Computed values

Task: estimate the EAM (force field) result for the (100) NiPt2Fe3 surface (space group C2/m, no. 12) (film thickness 6.4 Å).
Answer: specific surface energy 2.55 J/m²

Q: What does HSEsol give for the (110) Ni5Ge surface (space group Cmme, no. 67) (film thickness 4.0 Å) (remark: doubtful: it includes the strain energy of another functional's geometry)?
A: The specific surface energy is 1.68 J/m².

Task: estimate the r²SCAN+SOC result for the (100) AgMgBa surface (space group P4/nmm, no. 129) (film thickness 4.7 Å) (remark: doubtful: this method may have relaxed the cell to another structure than the given one).
Answer: specific surface energy 0.51 J/m²

Task: estimate the HSE06 hybrid DFT result for the (010) RhRu5 surface (space group Cm, no. 8) (film thickness 5.4 Å) (remark: doubtful: it includes the strain energy of another functional's geometry).
Answer: specific surface energy 3.56 J/m²

Task: estimate the PET-OMat-S (machine-learned potential) result for the (110) CoIrGe2 surface (space group P4/mmm, no. 123) (film thickness 6.2 Å).
Answer: specific surface energy 0.77 J/m²

Q: What does r2SCAN meta-GGA give for the (100) GaB2P3 surface (space group Imm2, no. 44) (film thickness 5.1 Å)?
A: The specific surface energy is 1.33 J/m².

Q: What does r2SCAN meta-GGA give for the (100) surface of ZrIn2Al (space group I4/mmm) (8.2 Å film)?
A: The specific surface energy is 1.40 J/m².

Task: estimate the r²SCAN+SOC result for the (101) ordered Zr2Ge0.5Si0.5 surface (space group P4/mcc, no. 124) (film thickness 6.2 Å) (remark: doubtful: it includes the strain energy of another functional's geometry).
Answer: specific surface energy 2.02 J/m²

Task: estimate the r2SCAN meta-GGA result for the (110) ZrCuTlSe3 surface (space group Cmcm, no. 63) (film thickness 7.4 Å).
Answer: specific surface energy 0.42 J/m²

Q: What does HSE06 hybrid DFT give for the (010) Pt5Cr surface (space group Cmmm, no. 65) (film thickness 17.5 Å) (remark: doubtful: it includes the strain energy of another functional's geometry)?
A: The specific surface energy is 1.83 J/m².

Q: What does DFT (PBEsol) give for the (010) BiInCuCo surface (space group Pmc2_1, no. 26) (film thickness 5.5 Å)?
A: The specific surface energy is 0.54 J/m².

Task: estimate the rev-vdW-DF2 result for the (110) surface of Sc4Pd5Ag (space group P4/mmm) (7.0 Å film) (remark: doubtful: it includes the strain energy of another functional's geometry).
Answer: specific surface energy 1.40 J/m²

Task: estimate the PET-OMat-S (machine-learned potential) result for the (10-10) surface of Sc3NiAl3Si2 (space group P-62m) (22.7 Å film).
Answer: specific surface energy 1.35 J/m²

Q: What does BEEF-vdW give for the (100) NiCoIr2 surface (space group I-4m2, no. 119) (film thickness 7.2 Å) (remark: doubtful: it includes the strain energy of another functional's geometry)?
A: The specific surface energy is 2.61 J/m².

Q: What does AM05 give for the (100) Ge3C surface (space group Imm2, no. 44) (film thickness 9.3 Å) (remark: doubtful: it includes the strain energy of another functional's geometry)?
A: The specific surface energy is -0.03 J/m².

Q: What does DFT (PBEsol) give for the (100) Ru2LaGeSi surface (space group I4mm, no. 107) (film thickness 6.3 Å)?
A: The specific surface energy is 2.08 J/m².

Task: estimate the DFT-LDA result for the (100) ordered In0.5Ga0.5S0.5Se0.5 surface (space group Pmn2_1, no. 31) (film thickness 5.8 Å) (remark: doubtful: it includes the strain energy of another functional's geometry).
Answer: specific surface energy 0.72 J/m²

Task: estimate the DFT-LDA result for the (110) surface of MgNi2Sb (space group Fm-3m) (8.6 Å film) (remark: doubtful: it includes the strain energy of another functional's geometry).
Answer: specific surface energy 0.96 J/m²

Task: estimate the PET-MAD-S 1.6 (machine-learned potential) result for the (101) CaRbCl3 surface (space group P4/mbm, no. 127) (film thickness 4.4 Å).
Answer: specific surface energy 0.23 J/m²

Q: What does DFT (PBEsol) give for the (11-20) surface of Hf3TiP4 (space group P3m1) (3.6 Å film)?
A: The specific surface energy is 1.53 J/m².

Task: estimate the DFT-LDA result for the (110) half-Heusler RhHfAs surface (space group F-43m, no. 216) (film thickness 12.7 Å) (remark: doubtful: it includes the strain energy of another functional's geometry).
Answer: specific surface energy 2.05 J/m²

Task: estimate the r²SCAN+rVV10 result for the (010) surface of Cu2AsSe2S (space group Cmc21) (7.3 Å film) (remark: doubtful: it includes the strain energy of another functional's geometry).
Answer: specific surface energy 0.24 J/m²

Task: estimate the HSE06 hybrid DFT result for the (100) surface of Cd2ZnS2Te (space group Imm2) (8.3 Å film).
Answer: specific surface energy 0.27 J/m²

Q: What does DFT-LDA give for the (0001) surface of Mo3InS3 (space group P63/m) (4.4 Å film) (remark: doubtful: it includes the strain energy of another functional's geometry)?
A: The specific surface energy is 1.11 J/m².

Task: estimate the r2SCAN meta-GGA result for the (111) Sc6Si2C surface (space group Fm-3m, no. 225) (film thickness 15.0 Å).
Answer: specific surface energy 1.25 J/m²

Q: What does r²SCAN+SOC give for the (11-20) surface of RuIr (space group P-6m2) (6.8 Å film) (remark: doubtful: it includes the strain energy of another functional's geometry)?
A: The specific surface energy is 3.41 J/m².

Q: What does r2SCAN meta-GGA give for the (110) post-perovskite MgGeO3 surface (film thickness 5.4 Å)?
A: The specific surface energy is 1.35 J/m².

Task: estimate the DFT-LDA result for the (110) AlIrMn2 surface (space group F-43m, no. 216) (film thickness 8.3 Å) (remark: doubtful: it includes the strain energy of another functional's geometry).
Answer: specific surface energy 2.46 J/m²

Task: estimate the DFT-LDA result for the (110) Ag3Au2Pd2 surface (space group C2/m, no. 12) (film thickness 3.7 Å) (remark: doubtful: it includes the strain energy of another functional's geometry).
Answer: specific surface energy 1.75 J/m²

Task: estimate the vdW-DF-cx result for the (001) In2Ca4O surface (space group I4_1/amd, no. 141) (film thickness 13.7 Å) (remark: doubtful: it includes the strain energy of another functional's geometry).
Answer: specific surface energy 0.93 J/m²

Task: estimate the PET-OMat-S (machine-learned potential) result for the (10-10) RhHfGe surface (space group P-62m, no. 189) (film thickness 5.7 Å).
Answer: specific surface energy 2.07 J/m²

Task: estimate the PET-MAD-S 1.6 (machine-learned potential) result for the (101) Ta2La3N6 surface (space group I4/mmm, no. 139) (film thickness 11.9 Å).
Answer: specific surface energy 1.27 J/m²